DFT results

formula  symmetry  case  method  mean initial-state S 2p3/2 core-level binding energy [eV]  span of 2p3/2 core-level energies over all sulfur sites without final-state effects [eV]
tetragonal LiZnPS₄ (lithium zinc thiophosphate)  I-4  element: S  r2SCAN, initial state alone  160.13  0.00